Calculated properties

DFT-r2SCAN predicts that C on N's site next to a vacancy of N in BN (F-43m) (charge +1, Cs symmetry, atom: the defect's C, with 4 B as neighbours) has a largest eigenvalue of the on-site force-constant matrix (all other atoms held fixed) of 52.1 eV/Å², a second-largest eigenvalue of the single-atom Hessian (all other atoms frozen) of 46.0 eV/Å² and a minimum principal value of the onsite force-constant tensor Φ_ii (all other atoms clamped) of 31.1 eV/Å². DFT-r2SCAN gives an O atom (bonded to 1 In, 1 Ga and 2 Zn; 3.27 Å from the defect) at an O vacancy (charge 0; the missing O was bonded to 3 In; nearest metals In at 1.7 Å, In at 2.1 Å, In at 2.5 Å, In at 3.1 Å and In at 3.1 Å) in In-Ga-Zn oxide (amorphous, 4:1:1 metal atomic ratio) (remark: not checked against measurements; a learned potential made the glass; it may ionize in a larger cell; with the core hole its sign may differ) an initial-state O 1s core-level shift (CLS) from the mean O binding energy in the defect-free film of 0.70 eV and a ΔE_B(O 1s, initial state) with respect to the same site in the defect-free cell of 0.02 eV. rev-vdW-DF2 predicts that an epitaxial Os film lattice-matched in plane to bare cubic TaN(100) (remark: the same calculation in r2SCAN+rVV10 missed its lab check on wetting; includes a change of the substrate itself; a soft, vacancy-free slab, unlike the real crystal) has a formation energy per atom of monolayer 3 relative to the unstrained bulk metal of 0.57 eV. r²SCAN+rVV10 predicts that the ligand transfer F* + SiFCl3 → Cl* + SiF2Cl2, which hands Cl to a top Al atom (originally bonded to 3 O and 3 F) on surface-fluorinated α-Al2O3(0001), 15.3 F nm⁻² (surface unit cell of 1.37 nm²) (remark: a surface atom is also pulled from its site; the product has a lower form) has a ΔZPE of reaction (separated reactants → separated products) of 0.00 eV. r²SCAN ΔSCF predicts that a pair made of a silicon-on-gallium substitution and a lithium-on-gallium substitution (SiGa–LiGa) in beta-gallium oxide (C2/m) (charge -1, on the Ga site with 4 O at 1.84 to 1.87 Å and the Ga site with 6 O at 1.94 to 2.07 Å, atom: O with 1 Si at 1.68 Å and 2 Ga at 2.05 to 2.22 Å, 1.7 Å from the defect) (remark: such values missed their lab check) has an O 1s BE shift referenced to the same crystallographic site in the pristine host of 0.18 eV, an O 1s BE shift referenced to the mean over O sites in the pristine host of 0.28 eV, an initial-state term of ΔE_B(O 1s) (defective minus perfect crystal, same site) of -0.12 eV and a final-state contribution to the O 1s core-level shift relative to the same site in the perfect crystal of 0.30 eV. binary-encounter-Bethe (BEB) theory on G0W0 levels//ωB97X-D3(BJ) gives gaseous MoS (name: molybdenum monosulfide) (remark: not checked against measurements) a Maxwell-averaged electron ionisation rate coefficient ⟨σv⟩ at T_e = 2 eV of 1.2e-15 m³/s, a Maxwell-averaged electron ionisation rate coefficient ⟨σv⟩ at T_e = 3 eV of 6.5e-15 m³/s, a Maxwell-averaged electron ionisation rate coefficient ⟨σv⟩ at T_e = 5 eV of 3e-14 m³/s and a Maxwell-averaged electron ionisation rate coefficient ⟨σv⟩ at T_e = 10 eV of 1.1e-13 m³/s. r²SCAN molecular dynamics gives one impact of a neutral 50 eV Ar atom on fluorinated monoclinic HfO2(-111), with 18.3 F per nm², after adding 6.1 HF per nm² (incidence along the surface normal, lateral distance 1.12 Å to the H atom 2.2 Å below the top and 0.58 Å to the O atom 2.9 Å below the top, slab temperature 0 K) (remark: the total energy wasn't well conserved; one trajectory, not a mean) a highest recoil energy among the slab's oxygen atoms of 22.93 eV, a highest recoil energy among the slab's hafnium atoms of 4.77 eV, a highest recoil energy among the slab's fluorine atoms of 3.75 eV and a highest recoil energy among the slab's hydrogen atoms of 3.01 eV. DD-r²SCAN gives B on Si's site next to Te on Si's site in diamond cubic Si (Fd-3m) (net spin 0 μB at charge +1 and 1 μB at charge 0) (remark: depends on the cell's size) an offset ΔQ of the potential energy curve minima for charge states +1 and 0 of 0.39 amu^½ Å and a peak atomic displacement for the +1/0 charge-state pair of 0.03 Å.